## Ca<sub>2</sub>Pt<sub>5</sub>AuAl<sub>4</sub> (space group Cmmm), +0.75% uniaxial strain along [001]
PBEsol results
energy relative to the unstrained cell: 0.734 meV/atom
uniaxial stress, positive in tension: 1.635 GPa

## Cu<sub>3</sub>AsTe<sub>4</sub> (space group I-42m), +2% uniaxial strain along [100], other dimensions held
r2SCAN results
mean distance to the nearest neighbour: 2.578 Å
shortest distance from Cu to its first shell of neighbours: 2.555 Å
longest distance from Cu to its first shell of neighbours: 2.581 Å